The (10-10) face of Nb4W3Mo2 (P-3m1, No. 164) (film thickness 15.6 Å) was studied in HSE12s (remark: doubtful: it includes the strain energy of another functional's geometry), where its surface energy equals 3.42 J/m2.

Within DFT-r2SCAN, ZrNi2Si2 (I4/mmm) is found to have a density of states within about 0.4 eV of the Fermi level of 0.575 states/eV per atom.

Hf4TaSe10 (P-1, No. 2) was studied in SCAN+rVV10, where its density of states within about 0.4 eV of the Fermi level equals 0.263 states/eV per atom.

The (001) face of CaMgAuAl (C2/m, No. 12) (film thickness 7.6 Å) was studied in DFT-r2SCAN, where its density of states within about 0.2 eV of the Fermi level equals 0.546 states/eV per atom.

A sheet of ScPoBr (Pmmn) (1 layer) was studied in HSE06+D3, where its ionization energy equals 5.02 eV.

Within DFT-HSE06, the (10-10) face of PdWP2 (P6_3/mmc, No. 194) (film thickness 11.8 Å) (remark: doubtful: it includes the strain energy of another functional's geometry) is found to have a surface energy of 1.54 J/m2.

Within DFT-PBEsol, Y5ScNi2Zn4 (C2/m) is found to have a bulk modulus of 77 GPa.

A sheet of WSnS2Se2 (Cm) (2 layers) was studied in r²SCAN+rVV10, where its mean distance to the nearest neighbour equals 2.486 Å, its height between the outermost atoms equals 9.403 Å and its mean spacing of the layers equals 6.170 Å.

The (11-20) surface of BaSrO2 (P-6m2) (9.1 Å film) was studied in DFT-PBEsol, where its surface energy equals 0.86 J/m2.

A neutral Pb vacancy (site 4 of 6) in Pb6SSe2Te3 (P3m1) (36-atom cell, from the pure elements) was studied in r²SCAN+rVV10+SOC (remark: doubtful: it includes the strain energy of another functional's geometry), where its formation energy equals 2.01 eV.

The (110) face of Fe2IrAl3 (P4/mmm, No. 123) (film thickness 8.2 Å) was studied in DFT-PBEsol, where its mean distance to the nearest neighbour equals 2.481 Å, its distance between the film's outermost nuclei equals 6.617 Å and its shortest distance between two atoms equals 2.447 Å.

Within DFT-r2SCAN, Si substituting for Ga in MgGa3 (Pm-3m) (1 in 24) is found to have a density of states within about 0.4 eV of the Fermi level of 0.366 states/eV per atom.

Within DFT (LDA), Sr3CaCu2Sb2 (P-4m2, No. 115) is found to have a volume of 26.6 Å³/atom.

Substitutional Y on the Ca site (Y_Ca) in okayamalite (Ca2B2SiO7) (substituted fraction x = 1/8) was studied in DFT-HSE06, where its lattice constant a equals 7.105 Å, its lattice constant c equals 4.853 Å, its mean distance from the doped site to its 8 nearest neighbours equals 2.468 Å and its change in volume per atom equals 0.986 %.

Within vdW-DF2, Ba2Na2SeSF2 (Imma) is found to have a mean electron effective mass of 0.34 m_e.

The neutral Bi self-interstitial (Bi_i) in NaLi2BiBr6 (R3, No. 146) (40 atoms per supercell, pure elements as reference) was studied in MACE-MPA-0 (machine-learned potential), where its formation energy equals 1.11 eV.

Within DFT-r2SCAN, the (100) face of Co8Pt3 (C2/m, No. 12) (film thickness 3.9 Å) is found to have a mean distance to the nearest neighbour of 2.402 Å, a distance between the film's outermost nuclei of 3.069 Å and a shortest distance between two atoms of 2.330 Å.

Ba4ZnCd3O4S4 (Cm, No. 8) was studied in DFT-r2SCAN (remark: doubtful: it includes the strain energy of another functional's geometry), where its energy of mixing from BaCdOS and BaZnOS in the P63mc structure equals 1.105 meV/atom.

Within DFT-PBEsol, the neutral Se self-interstitial (Se_i) in Cr2GaSe4 (Fd-3m, No. 227) (28-site supercell) is found to have a density of states within about 0.4 eV of the Fermi level of 0.328 states/eV per atom, a spin polarisation near the Fermi level of 7.44 %, a net spin moment of the cell of 24.23 μB and a largest spin moment on one atom of 3.005 μB.

Within MN15, In2GaPSb2 (P3m1) is found to have a calculated widest gap near the Fermi level of 0.442 eV and a calculated gap between filled and empty levels of 0.442 eV.

ZrTi2Ir (Ama2, No. 40) was studied in PET-OMat-S (machine-learned potential), where its volume equals 17.2 Å³/atom.

Ti3B4 (Immm, No. 71) was studied in DFT-r2SCAN, where its formation energy equals -0.99 eV/atom.

Within r²SCAN+D3(BJ), HgPF6Br (P1) is found to have a mean electron effective mass of 0.46 m_e.

Substitutional In on the Sc site (In_Sc) in NaCl-type scandium monosulphide (substituted fraction x = 1/27) was studied in r²SCAN+D3(BJ)-ATM, where its density of states within about 0.4 eV of the Fermi level equals 0.476 states/eV per atom.